Computed values

| crystal | case | theory | remark | adsorption energy before reaction (negative if bound) [eV] | reaction energy (from the separated reactants to the separated products) [eV] | reaction energy (from the separated reactants to the adsorbed products, before desorption) [eV] | desorption energy of the gaseous product [eV] |
|---|---|---|---|---|---|---|---|
| H-passivated Si(110) | reaction BH3(g) + H* → BH2* + H2(g) (exchange with a surface group; the two bonds swap partners) at a surface Si atom, surface cell area 1.25 nm² | ωB97M-V//r2SCAN+rVV10 | not checked against measurements | -0.64 | 0.20 | 0.15 | 0.05 |